Calculated properties

clean (0001) face of Al₂O₃ in the alpha phase, surface O atom (bonded to 3 Al, and to Si of the adsorbate; 0.1 Å below the adsorbate-free surface's top heavy atom; one of 3 alike) beside reacted SiH2 (split into Si (on O) and 2 × H (on Al)), coverage 0.73 per nm² by HSE06 ΔSCF on r2SCAN+rVV10 geometries (remark: its lab check passed, but had no case like this; other products may be lower) → binding energy Eb of the oxygen 1s level with respect to the vacuum level of the surface without adsorbates (calibrated to one measured line) 536.15 eV, binding energy offset of the oxygen 1s photoemission peak from the substrate's own peak 0.92 eV
(101) face of alpha-cristobalite SiO₂ carrying 4.9 hydroxyls per square nanometre as single silanols, surface O atom (bonded to H and Si, and to Al of the adsorbate; 0.1 Å below the adsorbate-free surface's top heavy atom) beside the adsorbed product of the step O-AlMe2* + NH3 → O-AlMe(NH2)* + CH4 (earlier: AlMe3 monomer binds at O-H and loses Me as CH4), coverage 0.61 per nm² by r2SCAN ΔSCF on r2SCAN+rVV10 geometries (remark: its lab check passed, but had no case like this; the product may have lower forms) → binding energy Eb of the oxygen 1s level with respect to the vacuum level of the surface without adsorbates (calibrated to one measured line) 540.09 eV, binding energy offset of the oxygen 1s photoemission peak from the substrate's own peak 2.12 eV, initial-state term of ΔEB(O 1s) relative to the substrate line 1.78 eV, final-state relaxation term in BE(O 1s) − BE(substrate O 1s) 0.34 eV
a-HfO₂ functionalized with OH at 6.7 groups/nm², surface O atom (bonded to H and 2 Hf, and to Hf of the adsorbate; donating an H bond to O; 2.5 Å below the adsorbate-free surface's top heavy atom) beside intact adsorbed HfF4, coverage 0.84 per nm² by PBEsol ΔSCF on r2SCAN+rVV10 geometries (remark: its lab check passed, but had no case like this; one small patch, and a learned potential made the glass) → binding energy Eb of the oxygen 1s level with respect to the vacuum level of the surface without adsorbates (calibrated to one measured line) 535.77 eV, binding energy offset of the oxygen 1s photoemission peak from the substrate's own peak 1.25 eV
amorphous InGaZnO4 with 6.9 OH per nm², surface O atom (bonded to H and In, and to Ga of the adsorbate; donating an H bond to O; 0.1 Å above the adsorbate-free surface's top heavy atom) beside reacted GaCl3 (split into Cl2Ga (on O) and Cl (on Zn)), coverage 0.86 per nm² by r2SCAN ΔSCF on r2SCAN+rVV10 geometries (remark: its lab check passed, but had no case like this; one small patch, and a learned potential made the glass; the surface is metastable, as it has a lower form; other products may be lower) → binding energy Eb of the oxygen 1s level with respect to the vacuum level of the surface without adsorbates (calibrated to one measured line) 537.37 eV, binding energy offset of the oxygen 1s photoemission peak from the substrate's own peak 2.82 eV, initial-state term of ΔEB(O 1s) relative to the substrate line 1.56 eV, final-state relaxation term in BE(O 1s) − BE(substrate O 1s) 1.26 eV
Ru(0001)-p(2×2)-O (θ = 1/4, hcp sites), O atom (bonded to H and C, and to Ru of the surface; donating an H bond to O) of intact adsorbed EtOH, coverage 0.99 per nm² by r2SCAN ΔSCF on r2SCAN+rVV10 geometries → EB(O 1s) (EF = 0, calibrated to one experimental line) 533.07 eV
H:Si₀.₅Ge₀.₅(100)-(2×1) with both atoms of every dimer singly H-terminated, O atom (in CH3O2; bonded to H and C) of reacted HCOOH (turned into CH3O2 (with H from the slab, on Si)), coverage 0.82 per nm² by PBEsol ΔSCF on r2SCAN+rVV10 geometries (remark: one random arrangement of the alloy; other products may be lower) → binding energy Eb of the oxygen 1s level with respect to the vacuum level of the surface without adsorbates (calibrated to one measured line) 537.41 eV
pristine molybdenum (110) substrate, O atom (bonded to C, and to Mo of the surface) of intact adsorbed tricarbonyl(2,3-dimethylbutadiene)ruthenium, coverage 0.89 per nm² by r2SCAN ΔSCF on r2SCAN+rVV10 geometries (remark: its lab check passed, but had no case like this; at best metastable, as a reacted form is lower) → EB(O 1s) (EF = 0, calibrated to one experimental line) 530.75 eV
bare Rh(111), O atom (in C5O5W; bonded to C, and to Rh of the surface) of the adsorbed product of the step W(CO)5* → W(CO)4* + CO* (earlier: W(CO)6 dissociates at its bond to CO), coverage 1.01 per nm² by RPBE ΔSCF on r2SCAN+rVV10 geometries (remark: its lab check passed, but had no case like this; the product may have lower forms) → EB(O 1s) (EF = 0, calibrated to one experimental line) 531.06 eV